Compound, Space group, System, Theory, Remark, Formation energy [eV]
Ga₂Al₅As₅Sb₂, R3m, "neutral antimony on the aluminum site (site 3 of 5), 42-atom cell, from the pure elements", PBE+D3(BJ), doubtful: it includes the strain energy of another functional's geometry, 2.42
Ag₁₁CuSn₄, Fmm2, "neutral missing tin atom (site 1 of 2), 32-atom cell, from the pure elements", optB86b-vdW, doubtful: it includes the strain energy of another functional's geometry, 1.27
Cd₃S₂Se, Imm2, "neutral sulfur on the selenium site, 30-atom cell, from the pure elements", MACE-MPA-0 (machine-learned potential), -, -0.01
Sn3N4, P31c, "neutral N vacancy (site 1 of 4), 28-atom cell, Sn-rich", DFT (PBEsol), -, 1.60
YSc₃InN₅, Cm, "neutral missing scandium atom (site 2 of 3), 30-atom cell, from the pure elements", PET-OMat-S+D3(BJ) (machine-learned potential), -, 9.45
Cu₃P, P3̄c1, "neutral copper on the phosphorus site, 24-atom cell, P-rich", RPBE, doubtful: it includes the strain energy of another functional's geometry, 0.48
Cu2O, Pn-3m, "neutral O vacancy, 24-atom cell, O-rich", DFT (PBEsol), -, 2.25
Cu2Ga2S3Se, C2, "neutral Cu vacancy, 32-atom cell, from the pure elements", MACE-MPA-0 (machine-learned potential), -, 0.44
Mo₄S₂SeTe₅, Pm, "neutral missing tellurium atom (site 4 of 5), 24-atom cell, from the pure elements", rVV10, doubtful: it includes the strain energy of another functional's geometry, 1.76
GaAlNP, Pmm2, "neutral N vacancy, 32-atom cell, from the pure elements", DFT (PBE), -, 2.36
Hf₂CSn MAX phase, P6₃/mmc, "neutral missing hafnium atom, 32-atom cell, from the pure elements", DFT (PBEsol), doubtful, 4.08
Ge7Si5, P1, "neutral Ge vacancy (site 2 of 7), 24-atom cell, Si-rich", MACE-MPA-0 (machine-learned potential), -, 2.45
Ge3Si4, P1, "neutral Ge-on-Si antisite (site 4 of 8), 28-atom cell, Si-rich", vdW-DF-C09, doubtful: it includes the strain energy of another functional's geometry, 0.01
WSeTe, P6₃mc, "neutral missing tungsten atom, 24-atom cell, from the pure elements", LAK, doubtful: it includes the strain energy of another functional's geometry, 2.97
TiTaTe₄, P3̄m1, "neutral missing tellurium atom (next to 3 Ta), 24-atom cell, from the pure elements", vdW-DF-C09, doubtful: it includes the strain energy of another functional's geometry, 2.72
SrLuCuS₃, Cmcm, "neutral missing lutetium atom, 36-atom cell, from the pure elements", DFT (PBEsol), doubtful, 7.64